formula & symmetry & system & method & remark & result \\
\hline
α-quartz silicon(IV) oxide & - & complex formed by the sodium interstitial and a sulfur-for-oxygen substitution, most stable geometry for each charge state & r²SCAN & depends on the cell's size; not checked against measurements & pressure coefficient of the transition level's height above the valence band (0/-1) 6 meV/GPa; pressure coefficient of the transition level's depth below the conduction band (0/-1) 87 meV/GPa \\
uncovered (0001) face of ruthenium & - & band of the antisymmetric deformation of CH3 bonded to C (2 modes per cell) at the reacting site before the step Et* → CH2=CH2* + H* (earlier: Et is adsorbed alone), 1.0 nm² per periodic cell & r2SCAN+rVV10 & not checked against measurements & infrared intensity (per cell, field normal to the surface) 1.7 km/mol \\
clean m-HfO$_{2}$(001) & - & C atom (bonded to H, O and 2 C) of intact adsorbed iPrOH, θ = 0.95 nm⁻² & HSE06 ΔSCF on r2SCAN+rVV10 geometries & its lab check passed, but had no case like this; the surface is metastable, as it has a lower form; at best metastable, as a reacted form is lower; a bond of the surface opens & core-level C 1s binding energy (from the vacuum level of the adsorbate-free surface, calibrated to one measured line) 292.78 eV \\
Si dangling bond (backed by one Ge, one O and one Si) near the interface of HfO$_{2}$/SiO$_{2}$ on Si$_{0.5}$Ge$_{0.5}$(001) strained to Si & - & 0.7 Å into the Si0.5Ge0.5 from interface 1, the upper (001) face of Si0.5Ge0.5 against SiO2, total charge 0, reaction: among the atoms of Si• + H2S, a step that breaks Ge-Si, Hf-S and S-H and forms Si-H and Si-S & r²SCAN & one path at one site in one model; not checked against measurements & energy of the initial state relative to the neutral dangling bond alone and H2S in the gas -0.99 eV; energy of the final state relative to the neutral dangling bond alone and H2S in the gas -0.94 eV \\
a-In–Ga–Zn–O with cation ratio In:Ga:Zn = 2:1:2 & - & In atom (bonded to 5 O and 1 H; to 5 O without the defect; 2.15 Å from the defect) at an O vacancy with one H 3.5 Å away (charge -1; as H on metal; the missing O was bonded to 1 In, 1 Ga and 1 Zn; the metals nearest to the vacant site are Zn at 1.7 Å, In at 1.9 Å, In at 2.4 Å, Zn at 3.3 Å and In at 3.4 Å) & HSE06 on r2SCAN geometries & such values missed their lab check, which had only other elements; a learned potential made the glass; it may ionize in a larger cell; metals trap two of the electrons, and in HSE06 such forms are almost never as stable as charge +1 & quadrupole coupling C_Q of ¹¹⁵In -243 MHz \\
near-interface Ge dangling bond backed by three Ge, HfO$_{2}$ on Ge(001) & - & 0.7 Å into the Ge from interface 2, the lower (001) face of Ge against HfO2, total charge 0, reaction: Ge-H + HF → Ge-F + H2 & HISS & one path at one site in one model; an end point may not be fully relaxed; the path dips below its start; not checked against measurements & reaction energy (final less initial state) 0.37 eV \\
Cu in place of one Al atom 5.7 Å below the Al-terminated NiAl(100) surface & - & - & RPBE on rescaled rev-vdW-DF2 geometries & the same calculation in rev-vdW-DF2 missed its lab check on pure metals; the clean slab may be magnetic & substitution energy (Cu taken from solid Cu, Al returned to solid Al) 1.05 eV \\
O$_{2}$ on Ge(111) terminated by one Cl atom per surface Ge atom & - & adsorbed without dissociation, 0.80/nm² & ωB97M-V//r2SCAN+rVV10 & not checked against measurements & adsorption energy (negative if bound) -0.08 eV \\
α-quartz germanium(IV) oxide & P3$_{1}$21 & complex formed by an oxygen vacancy and a hafnium-for-germanium substitution, charge +1, spin 1/2, about C1 symmetry, nucleus: Ge with 4 O at 1.73 to 1.75 Å, 3.19 Å from the atom with the most spin & HSE06 & this charge is never the stable one; the isotropic part lacks core polarization & principal ⁷³Ge hyperfine value (smallest in size) -23.3 MHz; principal ⁷³Ge hyperfine value (middle in size) -23.3 MHz; principal ⁷³Ge hyperfine value (largest in size) -26.7 MHz \\
4H-carborundum & - & complex formed by a vanadium-for-silicon substitution and a scandium-for-silicon substitution, 4H polytype, charge -1, spin 1/2, on the quasi-cubic site of Si and the quasi-cubic site of Si, about C1 symmetry, nucleus: V with 4 C at 1.88 to 2.00 Å, part of the defect and with the most spin & HSE06 & - & net spin on the atom (in its Voronoi cell) 1.024 electrons; net s spin on the atom (in its PAW sphere) 0.009 electrons; net p spin on the atom (in its PAW sphere) 0.001 electrons; net d spin on the atom (in its PAW sphere) 0.997 electrons \\
hafnium zirconate & Pc & complex formed by an yttrium-for-hafnium substitution and an aluminum-for-zirconium substitution, polar orthorhombic, layer-by-layer Hf/Zr ordering on (001), defect charge 0 & r²SCAN & such values missed their lab check & initial-state O 1s binding-energy shift from the perfect crystal (one atom 3.0 Å from the defect's centre) -0.27 eV; initial-state O 1s binding-energy shift from the perfect crystal (one atom 3.2 Å from the defect's centre, the lower in value of 2 sorts there) -0.58 eV; initial-state O 1s binding-energy shift from the perfect crystal (one atom 3.2 Å from the defect's centre, the higher in value of 2 sorts there) -0.24 eV; initial-state O 1s binding-energy shift from the perfect crystal (one atom 3.4 Å from the defect's centre) 0.31 eV; initial-state O 1s binding-energy shift from the perfect crystal (one atom 3.5 Å from the defect's centre) -0.10 eV; initial-state O 1s binding-energy shift from the perfect crystal (one atom 3.6 Å from the defect's centre) -0.36 eV \\
Si atom inserted into amorphous W$_{64}$B$_{20}$N$_{16}$ & - & relaxed from the largest voids, site-averaged & PBEsol on r2SCAN geometries & not checked against measurements; a learned potential made the glass & solution energy (against bulk Si) -0.30 eV \\
interstitial H near the interface of amorphous SiO2 on β-Ga2O3(-201) & - & 1.6 Å into the amorphous SiO2 from interface 2, bonded to 1 O at charge +1, bonded to 1 Ga at charge -1 & HSE06 & one site in one model & net spin moment (charge state -1) 0.00 μB; length of the H atom's shortest bond, to Ga (charge state -1) 1.536 Å; intrinsic atomic orbital (IAO) charge of the H atom (charge state -1) -0.12 e \\
In-Ga-O in the amorphous phase (In:Ga at. ratio 1:1) & - & In atom (with a share of the trapped electrons; neighbours O at 2.12, 2.15, 2.21 and 2.33 Å; nearest metal Ga at 2.63 Å; 1.85 Å from the defect) at an O vacancy (charge 0; the missing O was bonded to 1 In and 2 Ga; nearest metals Ga at 1.4 Å, In at 1.9 Å, Ga at 2.2 Å, In at 3.6 Å and Ga at 3.7 Å) & r2SCAN ΔSCF & not checked against measurements; a learned potential made the glass & core-level In 3d binding-energy shift (relative to its element's mean in the defect-free film) -0.38 eV \\
fluorite calcium difluoride & - & beryllium-for-calcium substitution & r²SCAN & - & distance from the Be atom to its nearest neighbour, F (charge 0) 1.57 Å; displacement of the Be atom from the lattice site (charge 0) 1.03 Å; distance from the Be atom to its nearest neighbour, F (charge -2) 1.56 Å; displacement of the Be atom from the lattice site (charge -2) 1.25 Å \\
Si0.5Ge0.5(100)-(2×1), with one Cl on each dimer atom & - & etch step (*Si)GeCl3 + Cl(g) → *Si• + GeCl4(g) (Cl• breaking the last Ge-Si back bond, from the Ge side; once the site has reacted with 2 Cl2), at a site where one Ge atom starts bonded to Cl at 2.17, Cl at 2.17, Cl at 2.17, Si at 2.52 Å, 1.22 nm² cell & HSE06-D3(BJ)//r2SCAN+rVV10 & this method missed its lab check on barriers; includes the strain of a crowded layer; one random arrangement of the alloy; semilocal DFT tends to lower or remove radicals' barriers; without the halogen atom's spin-orbit coupling & transition-state energy (relative to the separated reactants) 0.17 eV \\
gallium mononitride & - & cadmium-for-gallium substitution, charge 0, spin 1/2, about Cs symmetry, nucleus: Ga with 4 N at 1.94 to 1.95 Å, 1.95 Å from the atom with the most spin & HSE06 & - & quadrupole coupling eQVzz/h of ⁶⁹Ga 13.5 MHz; field-gradient asymmetry η 0.05; net spin on the atom (in its Voronoi cell) -0.005 electrons; net s spin on the atom (in its PAW sphere) -0.005 electrons; net p spin on the atom (in its PAW sphere) -0.009 electrons; net d spin on the atom (in its PAW sphere) 0.009 electrons \\
otherwise clean GaN(10$\bar{1}$0) slab with a single Si atom in the nearest like top site that has no bond to the site & - & reaction CH3* + H* → CH4(g) (recombinative desorption) at two bonded surface atoms (Ga-CH3 and N-H), in-plane supercell area 1.32 nm² & transition-state theory on rev-vdW-DF2//r2SCAN+rVV10 & r2SCAN+rVV10 missed its lab check on barriers & log10 of the rate constant of crossing the barrier in s⁻¹ (700 °C) 1.8; log10 of the rate constant of crossing the barrier in s⁻¹ (900 °C) 3.7; log10 of the rate constant of crossing the barrier in s⁻¹ (1100 °C) 5.1 \\
reaction SiH3CH3* → CH3* + SiH3* on Ru/Si-terminated CsCl-type RuSi(110) precovered with 13.4 O per nm² & - & slab cell with a surface area of 0.97 nm² & optB88-vdW//rev-vdW-DF2 & the same calculation in rev-vdW-DF2 missed its lab check on clean surfaces' barriers; the layer has a lower arrangement that the search missed; the surface itself rearranges; counts from the reactant's rearranged layer; the top may be too high, as its layer is in a higher form than the reactant's; may include a further rebuilding of the surface; it binds differently on the clean surface & energy of the transition state less that on the clean surface, both relative to the gas 3.61 eV \\
bare β-Si3N4(10-10) & - & O atom (bonded to 2 H, and to Si of the surface) of intact adsorbed H2O, coverage 0.76 per nm² & r2SCAN on r2SCAN+rVV10 geometries & less sure, as electrons probably drifted into a level that the hole pulls down & Bader charge of O (with the core hole, counting its charge) -1.03 e; adsorbate's gain of Bader electrons with the core hole (which overstates the charge transfer) 0.19 \\
Zr solute at the Σ7(321)[$\bar{1}$11] STGB of fcc Cu & - & 0.96 nm² per solute atom & r²SCAN & not checked against measurements & free-surface segregation energy from a substitutional site in bulk Cu (negative if bound) (solute left where the cleavage finds it) -0.46 eV \\
MgZnO$_{2}$ (Pmc2₁) with In replacing 3.12% of the Mg atoms, a dopant density of 6.6×10²⁰ cm⁻³ & - & ordered alloy, periodic array of neutral dopants, at the undoped r2SCAN lattice, site symmetry m & r²SCAN & not checked against measurements & mean nearest-neighbor distance of In 2.075 Å; shortest nearest-neighbor distance of In 2.066 Å; longest nearest-neighbor distance of In 2.090 Å; displacement of In from the lattice site 0.02 Å; mean nearest-neighbor distance of the replaced atom in the undoped host 1.964 Å \\
(1$\bar{1}$02) face of alpha-phase Al$_{2}$O$_{3}$, hydroxylated to 4.1 terminally bound and 4.1 bridge-bonded OH per nm² & - & C atom (in C5H7O2; bonded to O and 2 C; one of 2 alike) of reacted acetylacetone (enol) (split into C5H7O2 (on Al) and H (on O)), θ = 0.82 nm⁻² & r2SCAN ΔSCF on r2SCAN+rVV10 geometries & not checked against measurements; other products may be lower & core-level C 1s binding-energy shift (relative to C bonded to O and 2 C in gaseous Hacac, C-O 1.25 Å, C-C 1.43 to 1.50 Å) -0.55 eV; initial-state part of the C 1s shift (relative to C bonded to O and 2 C in gaseous Hacac, C-O 1.25 Å, C-C 1.43 to 1.50 Å) 0.78 eV; final-state (screening) part of the C 1s shift (relative to C bonded to O and 2 C in gaseous Hacac, C-O 1.25 Å, C-C 1.43 to 1.50 Å) -1.33 eV \\
initially bare Al(111), then modified (added Cl: 10.9 per nm²) & - & recoil ejection of Cl from the surface, kick along the outward normal to the Cl atom, which has 1 Cl-Al bond to the surface and is outermost, 0.83 nm² cell at 0 K & r²SCAN & this method missed its lab check on differences between elements' cohesive energies & frozen-atom removal energy (to take neutral Cl far away with every atom frozen) 4.99 eV \\
H loss from Ta(CH$_{3}$O)$_{2}$(NH$_{2}$)* to give Ta(CH$_{3}$O)$_{2}$(NH)* and H* on the N-terminated (10$\bar{1}$1) facet of epsilon-TaN & - & - & r2SCAN+rVV10//rev-vdW-DF2 & the same calculation in rev-vdW-DF2 missed its lab check; the barrier may be too low, as DFT didn't follow the whole path & activation barrier from the adsorbed reactant 0.66 eV \\
near-interface Si vacancy, HfO$_{2}$/SiO$_{2}$ on (001) Si & - & 4.4 Å into the silicon beneath its SiO$_{2}$-covered top (001) surface (interface 1), position bonded to 4 Si & TASK & one site in one model; a nearby site is lower; a lower state of another sort isn't counted; the defect moves or rebonds away from this site; a broken-symmetry spin state; the same calculation in HSE06 missed its lab check & effective correlation energy U (charge -1) 0.38 eV \\
crystalline InAlP$_{2}$ (P-4m2) with 6.8×10²⁰ cm⁻³ of Cd impurities at 6.25% In-site occupancy & - & atomically ordered alloy, neutral dopants on a regular lattice, r2SCAN cell of the dopant-free crystal, SOC off & TASK on r2SCAN geometries & the same calculation in HSE06 missed its lab check; the band edge that is followed isn't the host's outermost in this method & theoretical change in the band gap on doping (between the host-like band edges) -0.034 eV \\
H_i close to the Si(001)–Si$_{4}$O$_{5}$N$_{2}$ boundary & - & 0.0 Å from interface 1 in a-Si$_{4}$O$_{5}$N$_{2}$, bonded to 1 Si for q = +1 and to 1 Si for q = -1 & TASK & one site in one model; includes a wider rearrangement of the stack; its rebonding leaves an atom further out short of a bond; the same calculation in HSE06 missed its lab check & transition level above valence band of Si (+1/0) 0.01 eV \\
Ga vacancy near the GaAs(110)/HfO$_{2}$ interface & - & 1.1 Å into the GaAs from interface 2, the lower (110) face of GaAs against HfO2, at a site bonded to 3 As + 1 O, Fermi level at the VBM of GaAs, against α-Ga & HISS & one site in one model; the defect moves or rebonds away from this site; a hybrid's energy for a metal is a doubtful reference; not checked against measurements & formation energy (charge +1) 2.86 eV; formation energy (charge 0) 2.81 eV; formation energy (charge -1) 3.08 eV \\
single B adatom on the W(100) surface & - & - & transition-state theory on r2SCAN+rVV10 & this method missed its lab check on barriers; the slab's magnetism may be an artefact & rate per path of hopping in the easiest direction (25 °C) 5.6e-25 s⁻¹; rate per path of hopping in the easiest direction (100 °C) 1.9e-17 s⁻¹; rate per path of hopping in the easiest direction (250 °C) 7.1e-09 s⁻¹; rate per path of hopping in the easiest direction (400 °C) 0.00041 s⁻¹ \\
the reaction AlH3(N(CH3)3)* → AlH2(N(CH3)3)* + H* on Al/Ir-terminated IrAl(110) precovered with 15.6 Ir per nm² & - & 1.02 nm² cell & rev-vdW-DF2 & this method missed its lab check on clean surfaces' barriers & energy of the transition state relative to the gas-phase reactant -3.93 eV \\
the reaction BH3* → BH2* + H* on Mo(321) precovered with 6.3 I per nm² & - & 1.11 nm² cell & r2SCAN+rVV10//rev-vdW-DF2 & the same calculation in rev-vdW-DF2 missed its lab check on clean surfaces' barriers; any barrier to entering the layer is left out & energy of the transition state relative to the gas-phase reactant -2.27 eV \\